First-principles data

compound & space group & functional & remark & magnetic moment per atom [Bohr magnetons per atom] \\
\hline
rhombohedral Rb$_{3}$Ac$_{2}$Ta$_{3}$O$_{12}$ & R3 & DFT-HSE06 & - & 0.00 \\
monoclinic TlCr$_{4}$VS$_{8}$ & Cm & DFT-r2SCAN & the magnetic order is undecided & 0.00 \\
Ba6Cr5Ge5O24 & I41/a & r²SCAN+U & the magnetic order is undecided & 0.25 \\
orthorhombic Y$_{6}$NiIn$_{2}$ & Immm & DFT-r2SCAN & - & 0.00 \\
NaFe2VS4 & Cm & r²SCAN+rVV10 & - & 0.00 \\
tetragonal Tl$_{2}$PdCl$_{4}$ & P4/mmm & DFT-PBE & - & 0.00 \\
cubic Li$_{2}$CaGe & F$\bar{4}$3m & DFT-r2SCAN & - & 0.00 \\
rhombohedral Li$_{3}$Ni$_{4}$RuO$_{8}$ & R$\bar{3}$m & DFT-r2SCAN & - & 0.06 \\
trigonal BaCaFe$_{4}$O$_{8}$ & P$\bar{3}$1m & DFT-r2SCAN & - & 0.00 \\
orthorhombic UNpSe$_{5}$ & Pmmn & DFT-r2SCAN & the magnetic order is undecided & 0.83 \\
La5Ni2Sn & Cmcm & DFT-r2SCAN & - & 0.00 \\
cubic Ti$_{3}$Ir & Pm$\bar{3}$m & DFT-PBE & - & 0.00 \\
rhombohedral Cs$_{4}$Rb$_{3}$GdO$_{5}$ & R3 & DFT-PBE & - & 0.54 \\
monoclinic HfO(OH)Cl & C2/m & DFT-HSE06 & - & 0.00 \\
WMo2Rh6Zn & Amm2 & DFT-r2SCAN & - & 0.00 \\
triclinic Ba$_{3}$Al$_{2}$O$_{6}$ & P$\bar{1}$ & DFT-r2SCAN & - & 0.00 \\